Formula; System; Functional; Remark; Result
AlMe2Cl adsorbed on GaN(0001), with NH2 on three in four of the top Ga atoms and NH3 on the rest; coverage 0.95 per nm², intact; r2SCAN+rVV10; the slab has an unscreened polarization field; "adsorbate charge state from Bader charge analysis (net charge, electron gain negative) 0.00 e; adsorption-induced vacuum level shift 1.22 eV"
InGaZnO4 in a low-density amorphous state at 4.75 g/cm³; "In atom (neighbours O at 2.11, 2.11 and 2.14 Å; nearest metal Zn at 3.33 Å; 2.36 Å from the defect) with the most spin in its sphere at an O vacancy (charge +1; the missing O was bonded to 1 In, 1 Ga and 2 Zn; nearest metals Zn at 2.1 Å, Ga at 2.2 Å, In at 2.4 Å, Zn at 2.9 Å and Zn at 2.9 Å)"; LAK on r2SCAN geometries; "a learned potential made the glass; this form is never the stable one in HSE06"; "integrated s spin density within the atom's PAW sphere 0.221 electrons; p spin population ρ_p inside the atom's PAW sphere 0.099 electrons; n_d↑ − n_d↓ in the atom's PAW sphere -0.007 electrons"
reaction W((CH3)3CN)2(CH3NCH2)(N(CH3)2)* → W((CH3)3CN)2(N(CH3)2)* + CH3NCH2* on W(110); -; harmonic transition-state theory on optB88-vdW//rev-vdW-DF2; "the same calculation in rev-vdW-DF2 missed its lab check on barriers; the barrier may be too low, as DFT didn't follow the whole path; an earlier saddle may be higher"; "log10 of the rate constant of the forward reaction in s⁻¹ at 200 °C 9.9; log10 of the rate constant of the forward reaction in s⁻¹ at 300 °C 10.5; log10 of the rate constant of the forward reaction in s⁻¹ at 400 °C 11.0; log10 of the backward rate constant in site⁻¹ s⁻¹ at 300 °C and unit coverages 3.3"
4H-SiC; diffusion of the Se(Si)-V(Si) complex, path: the lowest for long-range travel within one plane, charge -2; PBEsol; "a rival form or path lies close; not checked against measurements"; "ΔV_m (> 0 if the migration barrier rises under compression) 3.5 Å3; slope of migration energy vs. tensile biaxial strain in the (001) plane -108 meV/%; minimum strain derivative of the migration barrier over orientations, uniaxial stress along [100] (tensile strain positive) -90 meV/%; upper limit over orientations of the slope of hopping barrier versus tensile strain, uniaxial loading along [100] 53 meV/%"